r²SCAN predicts that Sr on Hf's site next to interstitial H in HfO2 (space group Pca21) (in its lowest form at each charge) (remark: not checked against measurements) has a lowest eigenvalue of the elastic dipole tensor in charge state -1, with the Fermi level at the VBM (positive for lattice expansion) of 15.5 eV, a second-largest principal value of the elastic dipole tensor Pij at q = -1 with the Fermi level at the valence band edge (positive sign for expansion) of 21.8 eV and an elastic dipole tensor, max. principal value (q = -1, EF at VBM, > 0 for expansion) of 26.2 eV.
DD-r2SCAN gives Cd on Ga's site next to S on N's site in wurtzite GaN (space group P63mc) (in its lowest form at each charge) (remark: not checked against measurements) an algebraically smallest eigenvalue of Pij, the elastic dipole tensor, in the 0 charge state (positive if the crystal expands) of 22.9 eV, an intermediate principal elastic dipole component, charge 0 (sign convention: positive = expansive) of 27.0 eV and a maximum eigenvalue of the elastic dipole tensor Pij for q = 0 (positive = expansive) of 27.3 eV.
HSEsol predicts that a F-for-O substitution next to a Be monovacancy in bromellite (beryllium oxide) (charge-state-specific ground-state geometry) (remark: not checked against measurements) has a lowest eigenvalue of the elastic dipole tensor in charge state -1, with the Fermi level at the VBM (positive for lattice expansion) of 0.1 eV, a second-largest principal value of the elastic dipole tensor Pij at q = -1 with the Fermi level at the valence band edge (positive sign for expansion) of 6.8 eV and an elastic dipole tensor, max. principal value (q = -1, EF at VBM, > 0 for expansion) of 7.5 eV.
HSE gives a Ga-for-Si substitution next to an O-for-C substitution in 4H-silicon carbide (space group P63mc) (charge-state-specific ground-state geometry) (remark: not checked against measurements) a lowest eigenvalue of the elastic dipole tensor in charge state -1, with the Fermi level at the VBM (positive for lattice expansion) of -2.2 eV, a second-largest principal value of the elastic dipole tensor Pij at q = -1 with the Fermi level at the valence band edge (positive sign for expansion) of 9.7 eV and an elastic dipole tensor, max. principal value (q = -1, EF at VBM, > 0 for expansion) of 22.0 eV.
r²SCAN gives C on O's site next to C on Si's site in α-quartz SiO2 (space group P3221) (in its lowest form at each charge) (remark: not checked against measurements) a lowest eigenvalue of the elastic dipole tensor in charge state +2, with the Fermi level at the VBM (positive for lattice expansion) of -16.7 eV, a second-largest principal value of the elastic dipole tensor Pij at q = +2 with the Fermi level at the valence band edge (positive sign for expansion) of -4.9 eV and an elastic dipole tensor, max. principal value (q = +2, EF at VBM, > 0 for expansion) of 6.8 eV.
GGA-PBEsol gives interstitial C in cubic boron arsenide (space group F-43m) (most stable configuration on the diffusion path) (remark: not checked against measurements) a lowest eigenvalue of the elastic dipole tensor in charge state -2, with the Fermi level at the VBM (positive for lattice expansion) of -2.9 eV, a second-largest principal value of the elastic dipole tensor Pij at q = -2 with the Fermi level at the valence band edge (positive sign for expansion) of 4.4 eV and an elastic dipole tensor, max. principal value (q = -2, EF at VBM, > 0 for expansion) of 26.1 eV.
r²SCAN predicts that a C-for-O substitution next to a W-for-Hf substitution in ordered Hf0.5Zr0.5O2 (space group Pc) (ordered alloy, ground-state structure in each charge state) (remark: the supercell may bias an open shell's anisotropy; not checked against measurements) has a lowest eigenvalue of the elastic dipole tensor in charge state -1, with the Fermi level at the VBM (positive for lattice expansion) of 1.2 eV, a second-largest principal value of the elastic dipole tensor Pij at q = -1 with the Fermi level at the valence band edge (positive sign for expansion) of 5.8 eV and an elastic dipole tensor, max. principal value (q = -1, EF at VBM, > 0 for expansion) of 9.7 eV.
r²SCAN gives substitutional As next to substitutional Be in diamond (carbon) (charge-state-specific ground-state geometry) a lowest eigenvalue of the elastic dipole tensor in charge state +1, with the Fermi level at the VBM (positive for lattice expansion) of 7.2 eV, a second-largest principal value of the elastic dipole tensor Pij at q = +1 with the Fermi level at the valence band edge (positive sign for expansion) of 44.1 eV and an elastic dipole tensor, max. principal value (q = +1, EF at VBM, > 0 for expansion) of 44.1 eV.
r²SCAN predicts that In on Ge's site next to S on Ge's site in diamond-cubic Ge (space group Fd-3m) (in its lowest form at each charge) has a lowest eigenvalue of the elastic dipole tensor in charge state -1, with the Fermi level at the VBM (positive for lattice expansion) of 0.5 eV, a second-largest principal value of the elastic dipole tensor Pij at q = -1 with the Fermi level at the valence band edge (positive sign for expansion) of 3.2 eV and an elastic dipole tensor, max. principal value (q = -1, EF at VBM, > 0 for expansion) of 14.4 eV.
DD-r2SCAN predicts that C on As's site next to Ga on As's site in zinc-blende GaAs (space group F-43m) (in its lowest form at each charge) (remark: the spin is unsure) has a lowest eigenvalue of the elastic dipole tensor in charge state +1, with the Fermi level at the VBM (positive for lattice expansion) of -11.8 eV, a second-largest principal value of the elastic dipole tensor Pij at q = +1 with the Fermi level at the valence band edge (positive sign for expansion) of -10.8 eV and an elastic dipole tensor, max. principal value (q = +1, EF at VBM, > 0 for expansion) of -1.5 eV.
HSE gives a Si-for-Al substitution next to an Al monovacancy in zinc-blende aluminum arsenide (space group F-43m) (charge-state-specific ground-state geometry) (remark: not checked against measurements) a lowest eigenvalue of the elastic dipole tensor in charge state -1, with the Fermi level at the VBM (positive for lattice expansion) of -11.1 eV, a second-largest principal value of the elastic dipole tensor Pij at q = -1 with the Fermi level at the valence band edge (positive sign for expansion) of -5.6 eV and an elastic dipole tensor, max. principal value (q = -1, EF at VBM, > 0 for expansion) of -4.5 eV.
r²SCAN predicts that Hf on Al's site next to Li on Al's site in wurtzite AlN (space group P63mc) (in its lowest form at each charge) (remark: not checked against measurements) has an algebraically smallest eigenvalue of Pij, the elastic dipole tensor, in the 0 charge state (positive if the crystal expands) of 7.1 eV, an intermediate principal elastic dipole component, charge 0 (sign convention: positive = expansive) of 16.0 eV and a maximum eigenvalue of the elastic dipole tensor Pij for q = 0 (positive = expansive) of 18.3 eV.